Task: estimate the r2SCAN result for Ni2Pd (space group I4/mmm).
Answer: site-resolved magnetic moment (Ni) 0.88 μ_B and site-resolved magnetic moment (Pd) 0.25 μ_B

Q: What does HSE06 give for Li2BaNb2O7 (space group C2/m)?
A: The calculated smallest direct band-gap energy E_g,dir is 3.65 eV and the calculated fundamental gap including spin–orbit effects is 3.26 eV.

Task: estimate the r2SCAN+U+rVV10 result for K2TlVCl6 (space group P-1).
Answer: calculated E_g 1.5 eV

Q: What does r2SCAN give for AgAuZn4 (space group C2/m)?
A: The L* is 89, the CIELAB a* (+ red, − green) is 1, the b* is 2 and the CIELAB chroma is 2.

Q: What does r2SCAN give for Sc3Fe2Sn4 (space group C2/m)?
A: The N(E_F) with SOC is 0.45 per eV per atom.

Task: estimate the r2SCAN result for the 99Ru Mössbauer spectrum of MnRu (space group Pm-3m).
Answer: isomer shift (IS) at the Ru site relative to Ru metal -0.10 mm/s and Ru quadrupole coupling constant 0.00 mm/s

Task: estimate the r2SCAN result for La2CoGa (space group Cmcm).
Answer: reflectance at a wavelength of 450 nm 55 %, reflectance at a wavelength of 550 nm 56 %, reflectance at a wavelength of 633 nm 57 % and reflectance at a wavelength of 650 nm 58 %

Task: estimate the r2SCAN result for Mg4IrCu (space group I422).
Answer: Ir 5d PDOS at E_F (states/eV/Ir atom) 0.23 and Cu 3d PDOS at E_F (states/eV/Cu atom) 0.020

Q: What does r2SCAN give for HfAu8Zn2 (space group C2/m)?
A: The average Bader volume per Hf atom is 12.5 Å3, the average Bader volume per Au atom is 19.0 Å3 and the average Bader volume per Zn atom is 11.5 Å3.

Task: estimate the r2SCAN+U+rVV10 result for CsRb2Cu2Cl6 (space group C2/m).
Answer: Cu 3d PDOS at E_F (states/eV/Cu atom) 1.72 and Cl 3p PDOS at E_F (states/eV/Cl atom) 0.33

Q: What does r2SCAN+U give for YbFe4Cm3O12 (space group Pm)?
A: The site-resolved magnetic moment (Yb) is -0.90 μ_B.

Task: estimate the HSE06 result for BaSnTeO6 (space group P-31c).
Answer: calculated E_g 4.6 eV

Q: What does r2SCAN give for ZrPd5Sb (space group P4/mmm)?
A: The optical absorption per unit volume of a small spherical particle in water between 400 and 700 nm is 12 μm²/μm³ and the optical absorption per unit volume of a small spherical particle in water between 700 and 1350 nm is 3.2 μm²/μm³.

Q: What does r2SCAN give for Ca2Ni4Sb3As (space group P-4m2)?
A: The electron occupation of the 4s subshell per arsenic atom is 1.8, the barycentre of the filled part of the As 4s band referenced to the Fermi energy is -11.34 eV, the electron occupation of the 4p subshell per arsenic atom is 3.8 and the barycentre of the filled part of the As 4p band referenced to the Fermi energy is -3.99 eV.

Q: What does r2SCAN give for La2Pd2Zn (space group P4/mbm)?
A: The principal component of the electric field gradient at the lanthanum site is -4.59 ×10²¹ V/m², the η_Q(La) is 0.05, the modulus of the lanthanum nuclear quadrupole coupling e²Qq/h is 22.8 MHz, the position of the highest-frequency peak in the lanthanum NQR spectrum is 4.89 MHz, the principal component of the electric field gradient at the palladium site is 10.2 ×10²¹ V/m² and the η_Q(Pd) is 0.57.

Q: What does r2SCAN give for Sr4RhNbO8 (space group Cmmm)?
A: The splitting of the top two valence bands is 0.05 eV.

Q: What does r2SCAN give for Ca2LaRh2 (space group Immm)?
A: The L* is 78, the CIELAB a* (+ red, − green) is -5, the b* is -1 and the CIELAB chroma is 5.

Q: What does HSE06 give for SrGdAgSe2S (space group Cmcm)?
A: The calculated E_g is 2.3 eV.

Q: What does r2SCAN+rVV10 give for Y4Sb2TeSe (space group P2/m)?
A: The elastic modulus c11 is 121 GPa, the elastic modulus c12 is 34.8 GPa, the elastic modulus c13 is 51.8 GPa, the elastic modulus c22 is 122 GPa, the elastic modulus c23 is 51.8 GPa and the elastic modulus c33 is 106 GPa.

Task: estimate the r2SCAN+rVV10 result for Si2As2O7 (space group P-1).
Answer: electron occupation of the 3p subshell per silicon atom 0.9, VBM-referenced center of mass of the occupied Si 3p partial DOS -4.86 eV, electron occupation of the 4s subshell per arsenic atom 1.4, VBM-referenced center of mass of the occupied As 4s partial DOS -6.37 eV, electron occupation of the 4p subshell per arsenic atom 1.7 and VBM-referenced center of mass of the occupied As 4p partial DOS -3.72 eV

Q: What does r2SCAN+rVV10 give for CuAlBr2Cl2 (space group C2)?
A: The electron effective mass m_e* at 16° from the (001) normal is 0.37 m_0, the b-axis electron effective mass is 0.38 m_0 and the m_e* (16° from [100]) is 0.41 m_0.

Q: What does r2SCAN+rVV10 give for BaLa2Se4 (space group I-42d)?
A: The electron occupation of the 5p subshell per barium atom is 6.0, the VBM-referenced center of mass of the occupied Ba 5p partial DOS is -12.05 eV, the electron occupation of the 5d subshell per lanthanum atom is 1.8, the electron occupation of the 4f subshell per lanthanum atom is 0.2, the VBM-referenced center of mass of the occupied La 4f partial DOS is -1.17 eV and the electron occupation of the 4p subshell per selenium atom is 4.9.

Q: What does r2SCAN+SOC give for SrBi2Ta2O9 (space group Aea2)?
A: The r2SCAN band gap with spin-orbit coupling is 2.84 eV.
Experimentally, SrBi2Ta2O9 (Cmc21) has a band gap of 3.94 eV (photoconductivity).

Task: estimate the r2SCAN result for Cu2SiS3 (space group Imm2).
Answer: a-axis electron effective mass 0.19 m_0, b-axis electron effective mass 0.78 m_0 and electron effective mass m_e* along the c direction 3.5 m_0

Q: What does HSE06+SOC give for Cu2HgSnSeS3 (space group Cm)?
A: The smallest principal electron effective mass is 0.099 m_0, the largest eigenvalue of the electron effective-mass tensor is 0.12 m_0, the electron effective mass m_n* (density of states) is 0.10 m_0, the 300 K effective density of conduction-band states N_C is 8.4e+17 cm^-3, the m_h is 0.83 m_0 and the hole effective mass along the lightest direction is 0.71 m_0.

Q: What does r2SCAN+SOC give for BaZn(SeO4)2 (space group R-3)?
A: The r2SCAN band gap with spin-orbit coupling is 4.02 eV.

Task: estimate the r2SCAN result for Zr2AuAl (space group P4/mmm).
Answer: modulus of the aluminum nuclear quadrupole coupling e²Qq/h 9.62 MHz and position of the highest-frequency peak in the aluminum NQR spectrum 2.89 MHz

Task: estimate the r2SCAN result for LaNi2GaSb (space group P4/nmm).
Answer: reflectance at a wavelength of 450 nm 41 %, reflectance at a wavelength of 550 nm 40 %, reflectance at a wavelength of 633 nm 47 % and reflectance at a wavelength of 650 nm 48 %

Task: estimate the r2SCAN result for Ni7GaSb2 (space group I4/mmm).
Answer: imaginary dielectric function ε_2 (interband only) at 0.5 eV 61, imaginary dielectric function ε_2 (interband only) at 0.75 eV 81, imaginary dielectric function ε_2 (interband only) at 1 eV 61, imaginary dielectric function ε_2 (interband only) at 1.25 eV 46, imaginary dielectric function ε_2 (interband only) at 1.5 eV 32 and imaginary dielectric function ε_2 (interband only) at 2 eV 17

Q: What does r2SCAN give for Ta2Nb5V (space group I4/mmm)?
A: The Nb–Nb nearest-neighbor distance is 2.82 Å, the shortest Nb–V bond length is 2.82 Å and the shortest Ta–Nb bond length is 2.85 Å.

Task: estimate the r2SCAN result for ZnGa (space group C2/m).
Answer: electron occupation of the 3d subshell per zinc atom 10, barycentre of the filled part of the Zn 3d band referenced to the Fermi energy -7.87 eV, electron occupation of the 4s subshell per gallium atom 1.4, barycentre of the filled part of the Ga 4s band referenced to the Fermi energy -6.22 eV, electron occupation of the 4p subshell per gallium atom 2.6 and barycentre of the filled part of the Ga 4p band referenced to the Fermi energy -4.07 eV

Task: estimate the r2SCAN result for Cu2Zn5 (space group C2/c).
Answer: imaginary dielectric function ε_2 (interband only) at 0.5 eV 43, imaginary dielectric function ε_2 (interband only) at 0.75 eV 11, imaginary dielectric function ε_2 (interband only) at 1 eV 5.1, imaginary dielectric function ε_2 (interband only) at 1.25 eV 3.3, imaginary dielectric function ε_2 (interband only) at 1.5 eV 3.4 and imaginary dielectric function ε_2 (interband only) at 2 eV 11